GGA-PBE predicts that monoclinic Na2ZnGeO4 (C2/m, monoclinic) has a lattice constant a of 10.91 Å, a lattice constant b of 3.027 Å, a lattice constant c of 5.325 Å, a density of 4.763 g/cm³, a mean distance to the nearest neighbour of 2.072 Å and a β of the conventional cell of 100.5 °.

GGA-PBEsol predicts that a 2D sheet of NbWS3Se has a lattice constant a of 3.261 Å, a lattice constant b of 5.655 Å and a height between the outermost atoms of 3.268 Å.

GGA-PBE predicts that trigonal ordered Mg0.5Zn0.5O (P3m1, trigonal) has a lattice constant a of 3.280 Å and a lattice constant c of 10.55 Å.

GGA-PBE gives Mn substituting for Cr in NbCrP (Pnma) (1 in 8) a lattice constant a of 6.266 Å, a lattice constant b of 3.533 Å, a lattice constant c of 7.368 Å, a mean distance from the doped site to its 12 nearest neighbours of 2.670 Å and a change in volume per atom of -0.256 %.

GGA-PBE predicts that the Sb_Sn defect (next to 2 Ge and 2 Sn) in monoclinic ordered Sn0.3Ge0.7 (Cm, monoclinic) (doped with 16.7% antimony) has a lattice constant a of 14.16 Å, a lattice constant b of 4.285 Å, a lattice constant c of 10.51 Å, a mean distance from the doped site to its 4 nearest neighbours of 2.781 Å and a change in volume per atom of 1.267 %.

GGA-PBEsol gives hexagonal PdNiSi (P-62m, hexagonal) a lattice constant a of 6.093 Å, a lattice constant c of 3.445 Å, a density of 8.689 g/cm³, a mean distance to the nearest neighbour of 2.355 Å and a shortest distance between two atoms of 2.313 Å.

r²SCAN predicts that the Se_As defect (site 1 of 3) in rhombohedral ordered InP0.25As0.75 (R3m, rhombohedral) (substituted fraction x = 1/12) has a lattice constant a of 4.310 Å, a lattice constant c of 41.97 Å, a mean distance from the doped site to its 4 nearest neighbours of 2.750 Å and a change in volume per atom of 1.284 %.

r²SCAN predicts that the Sn_In defect in zincblende indium phosphide (substituted fraction x = 1/16) has a lattice constant a of 5.924 Å, a mean distance from the doped site to its 4 nearest neighbours of 2.606 Å and a change in volume per atom of 0.961 %.